DFT results

Task: estimate the r2SCAN on r2SCAN+rVV10 geometries result for a surface Hf atom (bonded to 5 O and F, and to Br of the adsorbate; 3.2 Å below the adsorbate-free surface's top heavy atom) beside reacted HBr (split into Br (on Hf) and H (on O)) on amorphous HfO2 with 6.7 F per nm² (coverage 0.84 per nm²) (remark: one small patch, and a learned potential made the glass; the surface is metastable, as it has a lower form; other products may be lower).
Answer: net Bader charge of the hafnium atom in the ground state 2.62 e and QTAIM charge of Hf in the presence of the core hole, including the hole's charge 2.71 e